{"formula": "SiOCH model surface of methylated a-SiO2 (2.8 Si-CH3/nm², 1.4 OH/nm²)", "case": "reaction C3H9Si* + H2 → C3H10Si + H* at a full inhibitor layer of (dimethylamino)trimethylsilane (bound by SiMe3(NMe2) + H* → SiC3H9* + C2H7N; 0.7 per nm²), 1.45 nm² periodic slab, gas held at 10 Pa", "xc": "transition-state theory on r²SCAN+rVV10", "remark": "this method missed its lab check on layers' densities and losses; one patch of a glass that a learned potential made; the slab may have a lower form", "log10 of the rate coefficient for desorption of the gaseous product in s⁻¹ at 250 °C": 12.4, "base-10 logarithm of the reactive sticking coefficient, 250 °C": -27.6}